Simulation summary

- dissociation step *CH<sub>3</sub>NH → *CH<sub>3</sub> + *NH on the (10-11) facet of Ru: r2SCAN+rVV10//rev-vdW-DF2 (remark: the same calculation in rev-vdW-DF2 missed its lab check) activation barrier from the adsorbed reactant 1.25 eV
- CH<sub>2</sub>CCH(ads) → CHCCH(ads) + H(ads) on the Mo(111) surface: r2SCAN+rVV10//rev-vdW-DF2 (remark: the same calculation in rev-vdW-DF2 missed its lab check) activation barrier from the adsorbed reactant 0.67 eV
- CH<sub>3</sub>Cl(a) → CH<sub>3</sub>(a) + Cl(a) on the Al-terminated (100) face of RuAl: optB88-vdW//rev-vdW-DF2 (remark: the same calculation in rev-vdW-DF2 missed its lab check) activation barrier from the adsorbed reactant 0.26 eV, energy of the transition state relative to the gas-phase reactant -0.15 eV
- cleavage of Ir(CH<sub>2</sub>CHCH)(CO)<sub>3</sub>* into Ir(CO)<sub>3</sub>* and CH<sub>2</sub>CHCH* on IrSi(011) terminated by Si (axis convention b < a < c): r2SCAN+rVV10//rev-vdW-DF2 (remark: the same calculation in rev-vdW-DF2 missed its lab check; a lower path, on which other bonds change too, may exist) activation barrier from the adsorbed reactant 0.57 eV
- the reaction Co(NO)* → Co* + NO* on Al/Co-terminated CoAl(110): rev-vdW-DF2 (remark: this method missed its lab check; the saddle has no imaginary mode on a rigid slab; an earlier saddle may be higher) activation barrier from the adsorbed reactant 0.27 eV
- BH<sub>2</sub>Cl(ads) → BHCl(ads) + H(ads) on the W(110) surface: r2SCAN+rVV10//rev-vdW-DF2 (remark: the same calculation in rev-vdW-DF2 missed its lab check) activation barrier from the adsorbed reactant 0.46 eV, energy of the transition state relative to the gas-phase reactant -2.75 eV
- the reaction NHN* → NH* + N* on N-terminated ε-TaN(10-11): RPBE//rev-vdW-DF2 activation barrier from the adsorbed reactant 0.82 eV
- the reaction Al(acac)Cl2* → Al(acac)Cl* + Cl* on Al/Ni-terminated NiAl(110), acac: acetylacetonate: rev-vdW-DF2 (remark: this method missed its lab check) activation barrier from the adsorbed reactant 0.03 eV, energy of the transition state relative to the gas-phase reactant -1.01 eV
- CH<sub>3</sub>I_ads → CH<sub>3</sub>_ads + I_ads on silicon-terminated TiSi<sub>2</sub>(111) with the C54 structure: optB88-vdW//rev-vdW-DF2 (remark: the same calculation in rev-vdW-DF2 missed its lab check) activation barrier from the adsorbed reactant 0.76 eV, energy of the transition state relative to the gas-phase reactant 0.18 eV
- reaction CH3C(CH2)CH2* → tmm* + H* on Al-terminated θ-CuAl2(001), tmm: trimethylenemethane: optB88-vdW//rev-vdW-DF2 (remark: the same calculation in rev-vdW-DF2 missed its lab check) activation barrier from the adsorbed reactant 1.03 eV
- the reaction HCO* → CO* + H* on Rh(111): RPBE//rev-vdW-DF2 activation barrier from the adsorbed reactant 0.35 eV
- reaction Ir(hfac)(CO)2* → Ir(hfac)(CO)* + CO* on Ir(211), hfac: hexafluoroacetylacetonate: r2SCAN+rVV10//rev-vdW-DF2 (remark: the same calculation in rev-vdW-DF2 missed its lab check) activation barrier from the adsorbed reactant 0.01 eV, energy of the transition state relative to the gas-phase reactant -5.00 eV
- the reaction MoO2(NH)Br* → MoO2NBr* + H* on Mo/N-terminated β-Mo2N(001): rev-vdW-DF2 (remark: this method missed its lab check; the program warned about an electronic state) activation barrier from the adsorbed reactant 1.62 eV
- elementary step MoF<sub>3</sub>* → MoF<sub>2</sub>* + F* on Si-terminated MoSi<sub>2</sub>(10-11) (hexagonal phase): rev-vdW-DF2 (remark: this method missed its lab check; the surface itself rearranges; a bond is so stretched that an adsorbate may be little more than its pieces; the saddle has no imaginary mode on a rigid slab; the barrier may be too low, as DFT didn't follow the whole path; the barrier may be far too high, as the path may not begin at the reactant's lowest pose; the path may not begin at the reactant's pose) activation barrier from the adsorbed reactant 0.78 eV
- CH<sub>3</sub>N(CH<sub>3</sub>)CH<sub>2</sub>CN(CH<sub>3</sub>)CH<sub>3</sub>(ads) → CH<sub>3</sub>N(CH<sub>2</sub>)CH<sub>2</sub>CN(CH<sub>3</sub>)CH<sub>3</sub>(ads) + H(ads) on the Co(0001) surface: rev-vdW-DF2 (remark: this method missed its lab check) activation barrier from the adsorbed reactant 0.73 eV
- decomposition of the NH adsorbate to H and N adatoms on silicon-terminated TaSi<sub>2</sub>(10-12): r2SCAN+rVV10//rev-vdW-DF2 (remark: the same calculation in rev-vdW-DF2 missed its lab check; the surface itself rearranges) activation barrier from the adsorbed reactant 1.57 eV